crystal & symmetry & system & method & remark & substitution energy E_sub [eV] \\
\hline
cubic Fe13Ge3 & Pm-3m & chromium dopant on an iron site (Cr_Fe) (site 2 of 4), 1 in 26 & DFT (PBEsol) & doubtful & -0.09 \\
trigonal molybdenum mononitride & P3m1 & bismuth dopant on a molybdenum site (Bi_Mo), 1 in 18 & DFT (r2SCAN) & - & 4.96 \\
stibnite Sb2S3 & Pnma & Se substituting for S (3-fold site), 1 in 24 & rVV10 & - & 0.27 \\
tetragonal Rh7ScCa2P3 & I-4m2 & yttrium dopant on a calcium site (Y_Ca), 1 in 4 & DFT (r2SCAN) & - & -1.09 \\